Calculated properties

[PBEsol] Ta4MnNb5Ni2 [C2/m]: bulk modulus K = 205 GPa
[HSE06] cubic barium fluoride, neutral hydrogen in an interstitial position, 24-atom supercell, Ba-rich conditions: defect formation energy = 2.39 eV
[r²SCAN] triclinic Sn3CdPb3Te7 [P1, #1], neutral vacant tin site (site 2 of 3), 28-atom supercell, referenced to the pure elements: defect formation energy = 1.06 eV
[PBEsol] Sr2AgGa [P4/mmm], (110) surface, 5.4 Å film (remark: doubtful): mean density of states in a window of roughly ±0.2 eV centred on E_F = 0.485 states/eV per atom